hydrogen-passivated Si(100)-2×1 surface with a single H on every dimer atom, C atom (in C8H11O2Si; bonded to H and 2 C; one of 5 alike) of the adsorbed product of the step Si-H* + SiPh(OMe)3 → Si-SiPh(OMe)2* + MeOH, surface coverage 0.85 nm⁻² by r²SCAN on r²SCAN+rVV10 geometries (remark: the product may have lower forms; less sure, as electrons probably drifted into a level that the hole pulls down) => atoms-in-molecules (AIM) charge on C with the core vacancy present and its charge counted -1.23 e, Bader electron gain ΔN of the adsorbate in response to core ionization (overestimates the transferred charge) 0.37
bare Cu(111), reaction [C5H7O2]* + Hf(OiPr)4 → OiPr* + [C5H7O2]Hf(OiPr)3* (Hf(OiPr)4 = tetraisopropoxohafnium) at a full inhibitor layer of acetylacetone (enol) (bound by Hacac → C5H7O2* + ½ H2; 2.7 per nm²), 1.48 nm² cell by rev-vdW-DF2//r²SCAN+rVV10 (remark: not checked against measurements; an unconfirmed saddle) => energy of the transition state with respect to the separated reactants 0.06 eV, ETS − EIS, with the adsorbed state as initial state (IS) 0.80 eV
the gas-phase ligand exchange IrCp(CO)2 + Al(CH3)3 → Ir(CH3)(CO)2 + Al(CH3)2Cp by ωB97M-V//ωB97X-D3(BJ) => Eckart tunneling coefficient of the highest-lying transition state at 100 °C 1, Eckart tunneling coefficient of the highest-lying transition state at 200 °C 1, Eckart tunneling coefficient of the highest-lying transition state at 300 °C 1, Eckart tunneling coefficient of the highest-lying transition state at 400 °C 1
beta-Si₃N₄ (No. 176), As substituting for Si (As_Si), N↑ − N↓ equivalent to 1 μB at q = 0 and 0 μB at q = -1, higher-lying local minimum at q = -1 by DD-r²SCAN (remark: one charge is never the lowest (negative U); such values missed their lab check) => Eem for electron capture at q = 0 (vertical, if radiative) 1.50 eV, vertical optical transition energy for electron ionization at q = -1 4.36 eV, Eem for hole capture at q = -1 (vertical, if radiative) 2.59 eV, vertical absorption energy for exciting a valence band electron to the defect at charge 0 5.45 eV
gas-phase dissociative electron attachment e⁻ + La(tBu)Cl2 → La(tBu)Cl + Cl⁻ by ωB97M-V//ωB97X-D3(BJ) (remark: not checked against measurements) => thermochemical threshold Eth(0 K) 1.88 eV
F on O's site in amorphous In-Ga-Zn oxide (In:Ga:Zn = 3:1:2), at an O site originally bonded to In at 2.07 Å, In at 2.13 Å, In at 2.15 Å, Fermi level at the conduction band minimum, against ½F2 and ½O2 by HSE06 (relaxed in HSE06) (remark: a learned potential made the glass; not checked against measurements; one site in one model) => E^f (q = +1) -1.72 eV
non-bridging O bonded to one Hf near the a-HfO₂/1L MoS₂ interface, d_int = 2.0 Å (in a-HfO₂, from interface #1) by HSE06+D3(BJ) (remark: one site in one model; a metastable level; this method missed its lab check; includes rebonding) => mass-weighted displacement ΔQ between charge states +1 and 0 11.4 amu^½ Å
InN, P substituting for N (P_N), μ_P − μ_P(elemental) = -1.29 eV, μ_N − μ_N(elemental) = -0.2 eV by r²SCAN with HSE06 band edges (remark: an unsure finite-size correction; not checked against measurements) => E_f(q = +2, EF = E_VBM) 2.05 eV, E_f(q = 0, EF = E_VBM) 1.69 eV, defect formation energy at mid-gap 1.69 eV
amorphous InGaZnO₄, In atom (bonded to 6 O; 3.77 Å from the defect) at an O vacancy (charge +2; the missing O was bonded to 2 In and 1 Ga; nearest metals Ga at 2.4 Å, In at 2.5 Å, In at 2.5 Å, Ga at 3.0 Å and Zn at 3.1 Å) by DFT-r2SCAN (remark: such values missed their lab check, which had only other elements; a learned potential made the glass) => ¹¹⁵In quadrupolar coupling constant C_Q -199 MHz, ηQ 0.89
splitting of surface-bound MoO((CH₃)₃CN) into surface-bound MoO and (CH₃)₃CN fragments on the (321) face of molybdenum by harmonic transition-state theory on rev-vdW-DF2 (remark: this method missed its lab check on barriers) => decadic logarithm of the forward rate coefficient in s⁻¹ at 200 °C 4.8, decadic logarithm of the forward rate coefficient in s⁻¹ at 300 °C 6.2, decadic logarithm of the forward rate coefficient in s⁻¹ at 400 °C 7.3, common logarithm of the rate constant of the back reaction in s⁻¹ per site, at 300 °C and unit coverages 6.2
the gas-phase ion-pair formation e⁻ + HfCp2F2 → HfCpF2⁺ + Cp⁻ + e⁻ by PBE0-D3(BJ)//ωB97X-D3(BJ) (remark: not checked against measurements) => thermochemical threshold Eth(0 K) 8.88 eV
reaction in which OH⁻, accompanied by N(CH₃)₄⁺, splits the Si–N bond of the silicon nitride model fragment Si(OH)₃-NH₂ in an aqueous medium, associative alternative to the most favorable pathway found, 1 M etchant as a preformed complex, 3 added explicit waters by ωB97M-V/SMD//B3LYP-D4 (remark: this method missed its lab check; ωB97M-V's Si-N barriers are far below those from measured etch rates) => Δ‡G at 25 °C (greatest increase from the reactants or any preceding local minimum) 60.5 kJ/mol